First-principles data

[r2SCAN+rVV10] orthorhombic HgKCsS₂ [Cmme]: theoretical energy band gap = 2.55 eV
[HSE06] rhombohedral PuY₃K₃S₈ [R3̄m]: theoretical energy band gap = 2.03 eV
[r²SCAN] Ta6RhIr5 [Immm]: theoretical energy band gap = 0.00 eV
[r²SCAN] monoclinic HfGd₂O₅ [C2/c]: theoretical energy band gap = 4.68 eV
[HSE06] Na6SrI8 [Fm-3m]: theoretical energy band gap = 4.78 eV
[r2SCAN+rVV10] rhombohedral TmTb₃Tl₄S₈ [R3̄m] (remark: 4f levels left out): theoretical energy band gap = 1.68 eV
[HSE06] Na2MnOsO6 [I4/m]: theoretical energy band gap = 0.00 eV
[HSE06] orthorhombic LiMnF₄·H₂O [Pnma]: theoretical energy band gap = 3.70 eV
[r²SCAN] cubic Sn₂Pd₆Sr₃ [Im3̄m]: theoretical energy band gap = 0.00 eV
[HSE06] Sr2GdCu2GaO7 [Ima2]: theoretical energy band gap = 2.75 eV
[r²SCAN] tetragonal CuPt₄RhFe₂ [P4mm]: theoretical energy band gap = 0.00 eV
[HSE06] tetragonal PtK₃F₇ [P4/mbm]: theoretical energy band gap = 4.88 eV